the study of doping limits (r2SCAN, against HSE06's band edges) predicts that orthorhombic CaGa2S4 (Cccm, No. 66) has an n-type doping limit below the CBM of 1.02 eV and a p-type dopability limit above the valence band edge of 0.58 eV.
r2SCAN meta-GGA predicts that Ba2Si (Pnma) has a magnetic moment per atom of 0.0 μ_B/atom.
the study of a defect in DD-RSH-CAM (with r2SCAN+rVV10's lattice and size correction) gives Hg vacancy in Hg2CdS3 (Cc) a donor level below the CBM (DD-RSH-CAM) of 0.40 eV.
r2SCAN+rVV10 predicts that a neutral selenium-site vacancy in monoclinic HgCd2Se3 (Cc, No. 9) has a total magnetic moment change ΔM upon vacancy formation of 0.00 μB.
a learned potential, on slabs that it relaxed and DFT didn't predicts that monoclinic Sb3Te2Se2 (C2/m, No. 12) has an area-weighted surface energy of the Wulff shape (MLIP-relaxed slabs, no DFT relaxation) of 0.32 J/m^2, a fractional contribution of the dominant facet family to the Wulff surface area, using MLFF-relaxed rather than DFT-relaxed slabs of 16 %, a flatness of the equilibrium crystal shape from slabs relaxed with a machine-learning potential rather than DFT of 1.171, an elongation of the Wulff polyhedron based on surface slabs relaxed by a machine-learned force field instead of DFT of 1.14 and an equilibrium morphology sphericity (slabs optimised by ML potential, not by DFT) of 0.95.
r2SCAN meta-GGA gives tetragonal NaLiBi2 (P4/mmm, No. 123) a volumetric mass density of 7.08 g/cm³, a formation energy with respect to competing phases of 26 meV per atom, an E_coh of 2.18 eV atom⁻¹ and a N(EF) of 0.38 per eV per atom.
r2SCAN meta-GGA gives triclinic FeGe3 (P-1, No. 2) a largest site-resolved magnetic moment of 1.19 μB, a saturation magnetization of 0.00 T, an unsigned degree of spin polarisation at EF of 0.00 % and an energy by which FM order is favored over the best competing order of -32 meV per magnetic atom.
r2SCAN meta-GGA predicts that a neutral iron-site vacancy in tetragonal GdFe2Si2 (I4/mmm, No. 139) has a total magnetic moment change ΔM upon vacancy formation of -2.75 μB.